DFT results

Task: estimate the GGA-PBEsol result for MgW (Cmmm, No. 65) (+1.5% equibiaxial strain in (001)).
Answer: DOS near EF (about ±0.2 eV) 0.548 states/eV per atom, avg. Fermi velocity vF 4.928 10⁵ m/s, strain energy per atom 8.763 meV per atom and average in-plane stress (tensile positive) 5.679 GPa

Task: estimate the GGA-PBEsol result for ScZn (Pm-3m, No. 221) (in the unit cell of ZnEr).
Answer: DOS near EF (about ±0.2 eV) 1.052 states/eV per atom and avg. Fermi velocity vF 3.395 10⁵ m/s

Q: What does r²SCAN give for rock-salt CdTe (Fm-3m)?
A: The DOS near EF (about ±0.2 eV) is 0.339 states/eV per atom, the avg. Fermi velocity vF is 5.116 10⁵ m/s, the Hill-averaged shear modulus GH is 22.44 GPa, the VRH Young's modulus is 59.14 GPa, the C11 is 91.96 GPa and the C12 is 35.19 GPa.
In the lab, CdTe (F-43m) shows a shear modulus of 14.2 GPa and a Young's modulus of 36.5 GPa.

Task: estimate the rev-vdW-DF2+U result for Ba2FeO6Ta (P4/mmm, No. 123) (-3% equibiaxial strain in (001)) (remark: not the ground state).
Answer: DOS near EF (about ±0.2 eV) 0.066 states/eV per atom, spin polarization around the Fermi energy -44.94 % and highest spin moment of any atom 4.263 μ_B

Q: What does GGA-PBEsol give for MoN2W (P3m1, No. 156) (-4.5% equibiaxial strain in (0001))?
A: The DOS near EF (about ±0.2 eV) is 0.378 states/eV per atom.

Task: estimate the GGA-PBEsol result for CdSb2Sn (R3m, No. 160) (-1.5% equibiaxial strain in (0001)).
Answer: DOS near EF (about ±0.2 eV) 0.216 states/eV per atom, avg. Fermi velocity vF 5.102 10⁵ m/s, strain energy per atom 4.193 meV per atom and average in-plane stress (tensile positive) -1.271 GPa

Q: What does GGA-PBEsol give for Co3Pd (C2/m, No. 12)?
A: The DOS near EF (about ±0.2 eV) is 1.009 states/eV per atom, the spin polarization around the Fermi energy is -72.25 % and the highest spin moment of any atom is 1.733 μ_B.

Q: What does r²SCAN give for MgLa2Ni2 (P4/mbm)?
A: The DOS near EF (about ±0.2 eV) is 0.733 states/eV per atom.

Task: estimate the DFT-LDA result for ReSTe3V (P3m1, No. 156) (at 2 GPa).
Answer: DOS near EF (about ±0.2 eV) 0.948 states/eV per atom

Task: estimate the GGA-PBE result for CoFe (P-6m2, No. 187) (-1.5% equibiaxial strain in (0001)).
Answer: DOS near EF (about ±0.2 eV) 1.465 states/eV per atom, avg. Fermi velocity vF 2.414 10⁵ m/s, spin polarization around the Fermi energy -58.06 %, highest spin moment of any atom 2.349 μ_B, strain energy per atom 6.016 meV per atom and average in-plane stress (tensile positive) -5.262 GPa
As measured, unstrained CoFe (Pm-3m) has an ordered moment of 2.9 μB (for Fe, ordered alloy, neutron diffraction and magnetometer).

Q: What does GGA-PBEsol give for TiNbSi4 (F222)?
A: The DOS near EF (about ±0.2 eV) is 0.255 states/eV per atom.

Task: estimate the revTPSS result for PdPtSi4Ti2 (Pm, No. 6).
Answer: DOS near EF (about ±0.2 eV) 0.421 states/eV per atom